Simulation summary

Within r2SCAN, Pb_Bi (site 2 of 2) in La4Bi3Te (#139) (x_Pb = 6.67%) is found to have a lattice constant a of 6.621 angstrom, a c of 13.25 angstrom, an average distance from the dopant site to its 6 nearest neighbors of 3.273 angstrom and an atomic volume change ΔΩ/Ω_0 of 0.118 %.
Y2AuCuSi2 (#187) was studied in PBEsol, where its density of states within about 0.4 eV of the Fermi energy equals 0.466 states/eV per atom.